NiRh2Ta [No. 38] / r2SCAN (remark: doubtful: the average over energy may be far from the value at the Fermi level itself, and can even change the other way) / near-Fermi-level density of states (DOS, window half-width ≈ 0.4 eV) 0.685 states/eV per atom